Compound; Symmetry; Case; Functional; ΔV_rel(Rh_i) [Å³]; Change in total magnetization of the cell upon insertion of one Rh atom [μ_B]
D022 TiAl3; I4/mmm; interstitial Rh; r²SCAN; 22.2; 0.00